First-principles data

| crystal | symmetry | system | functional | result |
|---|---|---|---|---|
| tetragonal LaCu₂GaGe | #107 | in the LaRh₂GaGe lattice | DFT (r2SCAN) | phonon-limited basal-plane resistivity at 300 K 18.29 μΩ-cm; ρ_ph(300 K) along c 12.99 μΩ-cm; λ 0.361; electron MFP at 300 K 9.370 nm |
| tetragonal HfRh₂Cu | #123 | - | DFT (PBEsol) | formation energy -0.7 eV per atom |
| HfZrTi2Ni4Ge4 | Pm | - | DFT-LDA | harmonic average of the effective mass of holes over crystal directions 0.735 m_e |
| hexagonal Zr₅VC₂N₄ | #187 | - | DFT-LDA | near-Fermi-level density of states (DOS, window half-width ≈ 0.4 eV) 0.308 states/eV per atom |